DFT results

When N1 Ni2 W3 (P4₁32, #213) is calculated with optPBE-vdW, the electronic DOS in a window of about ±0.4 eV centered on the Fermi energy is 0.576 states/eV per atom.

We ran LDA on a W atom occupying a Ta lattice site (10-fold site) in S2 Ta3 (I4/mmm, #139) (1 out of 15) and found that its electronic DOS in a window of about ±0.4 eV centered on the Fermi energy is 0.507 states/eV per atom.

We ran PBEsol on a neutral Mo-on-Ti antisite (next to 4 Mo, 6 Si and 2 Ti) in Ti2TaMoSi4 (Pmm2) (32-atom cell) and found that its electronic DOS in a window of about ±0.4 eV centered on the Fermi energy is 0.540 states/eV per atom.

When a Cd atom occupying a Zn lattice site (10-fold site) in Cu2 Zn10 Zr1 (P-1, #2) (1 out of 20) is calculated with r²SCAN+SOC, the electronic DOS in a window of about ±0.4 eV centered on the Fermi energy is 0.276 states/eV per atom.

We ran optB88-vdW on a neutral native Mo interstitial in Mo2 Se8 Ti1 W1 (Pmm2, #25) (24 atoms/cell) (remark: doubtful: the average over energy may be far from the value at the Fermi level itself, and can even change the other way) and found that its electronic DOS in a window of about ±0.4 eV centered on the Fermi energy is 0.121 states/eV per atom.

We ran r2SCAN on Ge4 La3 Pd2 (C2/m, #12) and found that its electronic DOS in a window of about ±0.4 eV centered on the Fermi energy is 0.518 states/eV per atom.

We ran PBEsol on a neutral As-on-Al antisite (next to 1 N) in Al4 As2 N1 P1 (Pmm2, #25) (32 atoms/cell) and found that its electronic DOS in a window of about ±0.4 eV centered on the Fermi energy is 0.063 states/eV per atom.

When a Fe atom occupying a Ti lattice site in C1 Ti2 (I4₁/amd, #141) (1 out of 16) is calculated with optB88-vdW, the electronic DOS in a window of about ±0.4 eV centered on the Fermi energy is 0.694 states/eV per atom, the DOS spin polarization near E_F is 3.14 %, the M_tot per cell is 2.253 μB and the largest on-site spin moment is 1.276 μB.